Simulation summary

Cu3TaTe4 [P-43m, cubic] was studied in harmonic phonons in HSE06 (as a correction to r2SCAN's), where its root-mean-square displacement of Te along one axis at 298 K by HSE06 equals 0.1093 Å and its mean frequency of Te's vibrations by HSE06 equals 120 cm⁻¹.
Cu2ZnSiTe2Se2 [C2, monoclinic] was studied in harmonic phonons in HSE06 (as a correction to r2SCAN's), where its root-mean-square displacement of Te along one axis at 298 K by HSE06 equals 0.1011 Å and its mean frequency of Te's vibrations by HSE06 equals 120 cm⁻¹.